DFT results

According to RPBE, N impurity at the (213̄1) twin boundary of hcp Ru (1 solute atom per 0.93 nm²) (remark: only its sign in r2SCAN was checked against measurements) has a Rice-Wang change in the work of separation per solute atom (negative if embrittling) (solute at its most stable site on either fracture surface) of -1.30 eV. At the GGA-PBEsol level, P solute atom at the Σ9 (114) symmetric tilt grain boundary about the [11̄0] axis in body-centred cubic Mo (1 solute atom per 0.84 nm²) (remark: only its sign in r2SCAN was checked against measurements) shows a Rice-Wang change in the work of separation per solute atom (negative if embrittling) (solute at its most stable site on either fracture surface) of -0.87 eV. According to GGA-PBEsol, fcc Cu Σ3(112)[11̄0] symmetrical tilt grain boundary with Zr solute (1 solute atom per 0.63 nm²) (remark: only its sign in r2SCAN was checked against measurements) has a Rice-Wang change in the work of separation per solute atom (negative if embrittling) (solute at its most stable site on either fracture surface) of 0.24 eV.